First-principles data

CsTe2Ti (C2/c), (001) surface, 8.8 Å film by r²SCAN+D3(BJ) -> highest spin magnetic moment among all atomic sites 0.988 μB
La4Ni3O8 (Fmmm), phosphorus-on-oxygen substitution (site 1 of 3), 1 in 16 by HISS -> highest spin magnetic moment among all atomic sites 0.805 μB
Co6Pd (I4/mmm), (100) surface, 5.1 Å film by PBEsol -> highest spin magnetic moment among all atomic sites 1.927 μB
double perovskite IrLa2MgO6, (010) surface, 11.2 Å film by r2SCAN -> highest spin magnetic moment among all atomic sites 0.526 μB
ordered InP0.5As0.5 (Pmm2), neutral indium vacancy (site 3 of 5), 32-atom cell by PBEsol (remark: doubtful) -> highest spin magnetic moment among all atomic sites 0.060 μB
CuO6Ta2 (P-1), (001) surface, 11.9 Å film by r²SCAN+D3(BJ)-ATM (remark: not the ground state) -> highest spin magnetic moment among all atomic sites 0.705 μB
Cl6MnNaTl2 (I4/m) by PBEsol -> highest spin magnetic moment among all atomic sites 3.518 μB
LaIrRhO6 (P312) by HSE06 (remark: not the ground state) -> highest spin magnetic moment among all atomic sites 1.358 μB
AsBa4Ge4Se15Sr4 (Cm) by LAK -> highest spin magnetic moment among all atomic sites 0.358 μB
Cu2MnSiSe4 (I-42m) by PBEsol+U -> highest spin magnetic moment among all atomic sites 4.531 μB
Sm2O3 (P-3m1), (0001) surface, 5.8 Å film by HISS -> highest spin magnetic moment among all atomic sites 4.869 μB
Al2O7Rb2Sb2 (P-3m1), fluorine-on-oxygen substitution (5-fold site), 1 in 14 by HSE06 (remark: doubtful: two programs disagree under PBEsol) -> highest spin magnetic moment among all atomic sites 0.509 μB
Br6IrLi2 (P-31m) by HSE06+D3(BJ) -> highest spin magnetic moment among all atomic sites 0.650 μB
cubic AlO3Pr by HSE06 -> highest spin magnetic moment among all atomic sites 1.899 μB
BrCaI2Rb (P21/m), tellurium-on-bromine substitution, 1 in 6 by PBEsol (remark: doubtful: the result may have an error that comes from the set-up or the analysis) -> highest spin magnetic moment among all atomic sites 0.549 μB
CaF12Ni4Sr (C2/m) by PBEsol -> highest spin magnetic moment among all atomic sites 1.693 μB, median optical excitation energy 11.31 eV, E_mix (ref. SrNi2F6 and CaNi2F6, both P-31m) 5.142 meV per atom